At the DFT-r2SCAN level, orthorhombic Mo12NiSi3 (Pmmm) shows an intermediate-to-maximum principal plasma frequency ratio of 0.99, a solar-weighted absorptance of a planar surface of 35 %, a visible light transmittance of a film 200 nm thick of 0.00 %, a plasmonic FOM (−Re ε/Im ε) at 555 nm of 0.00, an optical reflectivity at a wavelength of 555 nm of 60 % and a variation of reflectance R with polarisation at 555 nm of 2 points. According to r2SCAN+rVV10, orthorhombic HgPm4S2 (Cmcm) has an intermediate-to-maximum principal plasma frequency ratio of 0.84, a solar-weighted absorptance of a planar surface of 51 %, a visible light transmittance of a film 10 nm thick of 38 %, a plasmonic FOM (−Re ε/Im ε) at 633 nm of 0.00, an optical reflectivity at a wavelength of 633 nm of 47 % and a variation of reflectance R with polarisation at 633 nm of 6 points. At the r2SCAN+rVV10 level, cubic Th3Y (Pm-3m) shows an intermediate-to-maximum principal plasma frequency ratio of 1, a solar-weighted absorptance of a planar surface of 25 %, a visible light transmittance of a film 10 nm thick of 11 %, a plasmonic FOM (−Re ε/Im ε) at 633 nm of 0.33, an optical reflectivity at a wavelength of 633 nm of 69 % and a variation of reflectance R with polarisation at 633 nm of 0 points. At the DFT-r2SCAN level, hexagonal silver nickelate (P6_3/mmc) shows an intermediate-to-maximum principal plasma frequency ratio of 1, a solar-weighted absorptance of a planar surface of 65 %, a visible light transmittance of a film 10 nm thick of 51 %, a plasmonic FOM (−Re ε/Im ε) at 633 nm of 0.00, an optical reflectivity at a wavelength of 633 nm of 28 % and a variation of reflectance R with polarisation at 633 nm of 3 points. At the r2SCAN+D4 level, tetragonal SeZr3 (P4_2/n) shows an intermediate-to-maximum principal plasma frequency ratio of 1 and a solar-weighted absorptance of a planar surface of 41 %. At the r2SCAN+rVV10 level, FeB-type zirconium monogermanide shows an intermediate-to-maximum principal plasma frequency ratio of 0.95, a solar-weighted absorptance of a planar surface of 46 %, a visible light transmittance of a film 10 nm thick of 27 %, a plasmonic FOM (−Re ε/Im ε) at 633 nm of 0.00, an optical reflectivity at a wavelength of 633 nm of 51 % and a variation of reflectance R with polarisation at 633 nm of 5 points. According to r2SCAN+rVV10, tetragonal BiCaMg (I4/mmm) has an intermediate-to-maximum principal plasma frequency ratio of 0.90, a solar-weighted absorptance of a planar surface of 56 %, a visible light transmittance of a film 10 nm thick of 25 %, a plasmonic FOM (−Re ε/Im ε) at 633 nm of 0.00, an optical reflectivity at a wavelength of 633 nm of 45 % and a variation of reflectance R with polarisation at 633 nm of 1 points. According to DFT-r2SCAN, orthorhombic AlSi3Ti2 (Amm2) has an intermediate-to-maximum principal plasma frequency ratio of 0.72, a solar-weighted absorptance of a planar surface of 47 %, a visible light transmittance of a film 10 nm thick of 21 %, a plasmonic FOM (−Re ε/Im ε) at 300 nm of 0.00, an optical reflectivity at a wavelength of 300 nm of 49 % and a variation of reflectance R with polarisation at 300 nm of 7 points. At the DFT-r2SCAN level, cubic IrMg2Sn (F-43m) shows an intermediate-to-maximum principal plasma frequency ratio of 1, a solar-weighted absorptance of a planar surface of 48 %, a visible light transmittance of a film 10 nm thick of 36 %, a plasmonic FOM (−Re ε/Im ε) at 633 nm of 0.00, an optical reflectivity at a wavelength of 633 nm of 36 % and a variation of reflectance R with polarisation at 633 nm of 0 points. At the DFT-r2SCAN level, L10 CrPt (P4/mmm) shows an intermediate-to-maximum principal plasma frequency ratio of 0.96, a solar-weighted absorptance of a planar surface of 40 %, a visible light transmittance of a film 10 nm thick of 13 %, a plasmonic FOM (−Re ε/Im ε) at 300 nm of 0.58, an optical reflectivity at a wavelength of 300 nm of 60 % and a variation of reflectance R with polarisation at 300 nm of 3 points. At the DFT-r2SCAN level, orthorhombic Au4Rb3 (Cmcm) shows an intermediate-to-maximum principal plasma frequency ratio of 0.62, a solar-weighted absorptance of a planar surface of 58 %, a visible light transmittance of a film 10 nm thick of 50 %, a plasmonic FOM (−Re ε/Im ε) at 633 nm of 0.00, an optical reflectivity at a wavelength of 633 nm of 35 % and a variation of reflectance R with polarisation at 633 nm of 26 points. At the DFT-r2SCAN level, tetragonal In8Mg (I4/mmm) shows an intermediate-to-maximum principal plasma frequency ratio of 1, a solar-weighted absorptance of a planar surface of 10 %, a visible light transmittance of a film 10 nm thick of 15 %, a plasmonic FOM (−Re ε/Im ε) at 633 nm of 2.77, an optical reflectivity at a wavelength of 633 nm of 90 % and a variation of reflectance R with polarisation at 633 nm of 1 points.